[r2SCAN+rVV10] clean Ta(110), MoCl5 adsorbed on a full inhibitor layer of aniline (bound by aniline → C6H6N* + ½ H2; 2.4 per nm²), less one molecule per cell,, slab cell with a surface area of 1.23 nm²: shortest Cl–Ta distance between the molecule and the surface (Cl in the molecule, Ta in the surface) = 2.44 Å, shortest Mo–Ta distance between the molecule and the surface (Mo in the molecule, Ta in the surface) = 2.70 Å, vertical distance of the precursor's Mo above the undisturbed layer's highest heavy atom = -0.3 Å, net Bader charge of the adsorbed molecule = -2.37 e